DFT results

Q: What does GGA-PBE give for Zr2VN3 (P-3m1, trigonal) (using the Zr2NbN3 cell parameters)?
A: The density of states within about 0.2 eV of the Fermi level is 0.671 states/eV per atom, the spin polarisation near the Fermi level is 41.59 % and the largest spin moment on one atom is 0.989 μB.

Q: What does GGA-PBEsol give for FeSb2 (I4/mcm)?
A: The density of states within about 0.2 eV of the Fermi level is 0.835 states/eV per atom and the largest spin moment on one atom is 1.473 μB.

Task: estimate the GGA-PBE result for Hf2RuNi (P4/mmm) (+1% biaxial strain in the (001) plane).
Answer: density of states within about 0.2 eV of the Fermi level 0.698 states/eV per atom and mean in-plane stress, positive in tension 2.666 GPa

Task: estimate the LDA (VWN) result for Mo2Pt3Pd (Pmm2, orthorhombic) ((001)-plane biaxial strain: -1%).
Answer: density of states within about 0.2 eV of the Fermi level 0.598 states/eV per atom

Q: What does LDA (VWN) give for B2 AuZn (Pm-3m)?
A: The density of states within about 0.2 eV of the Fermi level is 0.234 states/eV per atom and the mean Fermi velocity is 15.30 10⁵ m/s.

Q: What does DFT-LDA give for Ta3Nb3Sn2 (R32)?
A: The density of states within about 0.2 eV of the Fermi level is 1.301 states/eV per atom.

Q: What does GGA-PBE give for Fe3CoNi2 (P4/mmm, tetragonal) ((001)-plane biaxial strain: +2%, cell clamped out of plane)?
A: The density of states within about 0.2 eV of the Fermi level is 0.894 states/eV per atom, the spin polarisation near the Fermi level is -63.96 %, the largest spin moment on one atom is 2.733 μB and the mean in-plane stress, positive in tension is 6.685 GPa.

Task: estimate the r²SCAN result for MnP-type ruthenium monoarsenide (uniaxial strain ∥ [001]: -3%).
Answer: density of states within about 0.2 eV of the Fermi level 0.890 states/eV per atom, energy relative to the unstrained cell 6.111 meV/atom and uniaxial stress, positive in tension -2.794 GPa